DFT results

Kwant, on bands from HSE06's form (at 32% exact exchange) with spin-orbit coupling gives Mg2SeS (P-4m2) (donors: 5, acceptors: 5, bias: 0.3, share: 32) (remark: or more) a zero-bias specific tunnel resistance of 5 log₁₀ of Ω cm². Kwant, on bands from HSE06 with spin-orbit coupling predicts that rutile O2Sn (remark: or more) has a zero-bias specific tunnel resistance of 5 log₁₀ of Ω cm². Kwant, on bands from HSE06 with spin-orbit coupling predicts that AlSiP (R3m) (remark: or more, for an indirect gap, without phonons) has a zero-bias specific tunnel resistance of 5 log₁₀ of Ω cm². Kwant, on bands from HSE06 with spin-orbit coupling predicts that trigonal O6SnSrTe (No. 149) (remark: or more, for an indirect gap, without phonons) has a zero-bias specific tunnel resistance of 5 log₁₀ of Ω cm². Kwant, on bands from HSE06 with spin-orbit coupling gives orthorhombic Mg2N3Ta (No. 36) (remark: or more, for an indirect gap, without phonons) a zero-bias specific tunnel resistance of 5 log₁₀ of Ω cm². Kwant, on bands from HSE06 with spin-orbit coupling gives tetragonal S2Si (remark: or more, for an indirect gap, without phonons) a zero-bias specific tunnel resistance of 5 log₁₀ of Ω cm². Kwant, on bands from HSE06 with spin-orbit coupling gives orthorhombic Mg2N4SiSn (No. 31) (plane: (1 0 0), donors: 10, acceptors: 10, bias: 0.6, permittivity: 11.3) (remark: or more, with a chosen permittivity of 11.3) a zero-bias specific tunnel resistance of 5 log₁₀ of Ω cm². Kwant, on bands from HSE06 with spin-orbit coupling gives chalcopyrite MgSiP2 (I-42d) a zero-bias specific tunnel resistance of 4.3 log₁₀ of Ω cm² and a tunnelling current density under 0.3 V reverse bias of -3.22 log₁₀ of A/cm².